Simulation summary

Task: estimate the PBEsol result for the FeSr2O3Cl (100) surface [#129] (5.8 Å thin film) (remark: not the ground state; doubtful).
Answer: spin polarisation of the electronic states near the Fermi level -45.28 %